Calculated properties

At the MACE-MPA-0 (machine-learned potential) level, orthorhombic ordered Cd0.5Zn0.5O [No. 26] (P1 site ordering, fraction of unlike pairs = 67%) shows an E − E(Cm order, 58% unlike pairs) of -15.00 meV/atom.

At the PET-OMat-S (machine-learned potential) level, monoclinic ordered Mg0.5Zn0.5Te [No. 8] (Cm site ordering, fraction of unlike pairs = 54%) shows an E − E(Cm order, 58% unlike pairs) of 2.922 meV/atom.